Simulation summary

Task: estimate the MACE-MPA-0 (machine-learned potential) result for La1 O3 Y1 (space group P2<sub>1</sub>/m).
Answer: atomic volume 15.2 Å³/atom

Q: What does PET-OMAD-S+D3(BJ) (machine-learned potential) give for N5 Sc2 Y3 (space group R-3m)?
A: The K<sub>0</sub> is 182 GPa.

Q: What does PBE0@PBE give for Bi1 O6 Sn2 Ta1 (space group Pmm2)?
A: The theoretical lowest direct band-gap energy E<sub>dir</sub> is 3.295 eV.

Q: What does PBEsol give for Sn (space group Pm-3m)?
A: The average DOS within approximately ±0.4 eV of the Fermi level is 0.553 states/eV per atom and the frequency of the highest optical mode at Γ in the computed cell is 118.3 cm^-1.

Task: estimate the PBE result for Ga1 Li1 O1 Te1 (space group P3m1).
Answer: atomic volume 18.4 Å³/atom

Q: What does PBEsol give for Ge1 O6 Si2 (space group C2) (remark: without LO-TO splitting)?
A: The highest Γ-point phonon frequency is 1091 cm^-1.

Task: estimate the PBE+D3(BJ) result for As2 Pd1 (space group I4/mmm) (-1.2% (001) biaxial strain).
Answer: out-of-plane strain normal to (001) 1.539 %

Task: estimate the SevenNet-l3i5 (machine-learned potential) result for MoNbTi2O8 (space group C2/m) (at 4 GPa).
Answer: atomic volume 11.4 Å³/atom

Task: estimate the MACE-MPA-0+D3(BJ) (machine-learned potential) result for Ag1 O1 Se1 Y1 (space group I4<sub>1</sub>md).
Answer: frequency of the lowest Γ-point optical mode (negative values denote imaginary frequencies) -199.7 cm^-1

Q: What does PBE give for C5 Ge1 Si4 (space group R3m) (lattice parameters set to SnSi<sub>4</sub>C<sub>5</sub> values)?
A: The mean NN distance is 1.950 Å and the average distance from the Ge site to its 4 nearest neighbors is 2.002 Å.

Task: estimate the PBE0 result for Ga3 In1 P4 (space group P-4m2).
Answer: theoretical lowest direct band-gap energy E<sub>dir</sub> 2.929 eV

Task: estimate the GFN1-xTB (tight binding) result for InB4P5 (space group Cm).
Answer: atomic volume 14.3 Å³/atom